{"compound": "Co4Cu", "space_group": "R-3m", "system": "(0001) surface, 10.1 Å film", "method": "PBEsol", "theoretical band-gap energy [eV]": 0.00}
{"compound": "Ca8Y", "space_group": "I4/mmm", "method": "LDA", "DOS within ~0.2 eV of EF [states/eV per atom]": 1.527}